First-principles data

transition-state theory on PBE0-D3(BJ) on r2SCAN+rVV10 geometries predicts that one H2O molecule in densified amorphous SiO2 (remark: not checked against measurements; the glass is a bond-switching model; uncertain by an order of magnitude or more; a real film may be far more permeable; in some cells a lower path may be missing) has a log10 of the permeability in mol/(m s Pa) (dilute gas, 200 °C, median over 5 cells) of -25.0, a log10 of the permeability in mol/(m s Pa) (dilute gas, 400 °C, median over 5 cells) of -22.2 and a log10 of the permeability in mol/(m s Pa) (dilute gas, 900 °C, median over 5 cells) of -19.1.